{"formula": "CrTi2", "sg": "#139", "case": "+3% biaxial strain in the (001) plane", "xc": "LDA (VWN)", "mean density of states in a window of roughly ±0.2 eV centred on EF [states/eV per atom]": 1.861, "mean magnitude of the group velocity on the Fermi surface [10⁵ m/s]": 2.226}
{"formula": "InPtNiRu", "sg": "#216", "xc": "optB88-vdW+SOC", "mean density of states in a window of roughly ±0.2 eV centred on EF [states/eV per atom]": 1.370, "largest local spin magnetic moment μ_spin [μB]": 0.725, "largest single-atom μ_orb (magnitude) [μB]": 0.090}